Simulation summary

Ga$_4$LaO$_{12}$Pr$_3$ [#6] | the study of doping limits (r²SCAN, against HSE06's band edges) | n-type doping limit below the conduction-band bottom 1.07 eV | p-type doping limit above the valence-band top 1.13 eV
Ca$_2$MnO$_6$Ta [#11] | r2SCAN | shear modulus 85 GPa | Young's modulus 217 GPa
Ba$_2$O$_9$V$_5$ [#123], spin-paired calculation | r2SCAN | theoretical band gap 0.00 eV
Ag$_2$MgS$_4$Sn [#121] | HSE06 | theoretical least direct gap 1.65 eV | theoretical band gap with spin-orbit coupling 1.63 eV
Au$_2$CdGeSe$_3$Te(001) surface [#8] | r2SCAN (remark: on the first side of (001), next to Au) | barrier to splitting gaseous H2 in r2SCAN 0.433 eV | energy of H2's fragments side by side in r2SCAN 0.18 eV | transition-state energy for splitting H2 in r2SCAN 0.43 eV
Cl$_5$Cs$_2$In(001) surface [#62], slab: large | the study of adsorption in HSE06 (starting from r²SCAN+rVV10's structures) | adsorption energy of CO by HSE06 -0.07 eV
Ge$_2$Pd$_7$Tl(001) surface [#139] | RPA, on RPBE's structures | adsorption energy of H in the RPA -0.43 eV | adsorption energy of CO in the RPA -1.12 eV | adsorption energy of H less that of CO in the RPA 0.70 eV
Ca2In [P63/mmc] | r2SCAN | shear modulus 14 GPa | Young's modulus 37 GPa